First-principles data

At the harmonic transition-state theory on r2SCAN+rVV10//rev-vdW-DF2 level, the reaction Ru(Me-amd)(CO)* → Ru(CO)* + Me-amd* on Ru(10-15) precovered with 11.8 O per nm² (1.35 nm² cell, Me-amd: N,N'-dimethylacetamidinate) (remark: the same calculation in rev-vdW-DF2 missed its lab check on clean surfaces' barriers; the saddle has no imaginary mode on a rigid slab; the search may have missed a lower arrangement of the layer; DFT didn't follow the whole path) shows a log10 of the forward rate constant in s⁻¹ at 200 °C of 0.0, a log10 of the forward rate constant in s⁻¹ at 300 °C of 1.9 and a log10 of the forward rate constant in s⁻¹ at 400 °C of 3.2.
At the harmonic transition-state theory on rev-vdW-DF2 level, the reaction C2H2* → 2 CH* on Al-terminated θ-CuAl2(001) precovered with 5.5 N per nm² (supercell area of 1.46 nm²) (remark: this method missed its lab check on clean surfaces' barriers; the surface itself rearranges; the layer rearranges into a higher form than its reference, and a lower one may exist; an adsorbed state may be short-lived; the barrier may be too high, as the path starts above the reactants' lowest state) shows a log10 of the forward rate constant in s⁻¹ at 200 °C of 2.4, a log10 of the forward rate constant in s⁻¹ at 300 °C of 4.2 and a log10 of the forward rate constant in s⁻¹ at 400 °C of 5.5.
At the harmonic transition-state theory on rev-vdW-DF2 level, the reaction IrH(PF3)4* → Ir(PF3)4* + H* on Ir(111) precovered with 5.6 NH per nm² (1.61 nm² cell) (remark: this method missed its lab check on clean surfaces' barriers; the layer has a lower arrangement that the search missed; the search may have missed a lower arrangement of the layer; may be too fast, as any rise to the separated fragments isn't counted) shows a log10 of the forward rate constant in s⁻¹ at 200 °C of 8.2, a log10 of the forward rate constant in s⁻¹ at 300 °C of 9.0, a log10 of the forward rate constant in s⁻¹ at 400 °C of 9.6 and a log10 of the unblocked reaction probability per gas-surface encounter at 300 °C (no blocking by the layer) of -2.6.
According to harmonic transition-state theory on r2SCAN+rVV10//rev-vdW-DF2, C2H5(ads) → CH3(ads) + CH2(ads) on Rh(100) (remark: the same calculation in rev-vdW-DF2 missed its lab check on barriers) has a log10 of the forward rate constant in s⁻¹ at 200 °C of 2.4, a log10 of the forward rate constant in s⁻¹ at 300 °C of 4.3, a log10 of the forward rate constant in s⁻¹ at 400 °C of 5.7 and a log10 of the reverse rate constant in s⁻¹ at 300 °C, per site at unit coverages of 1.6.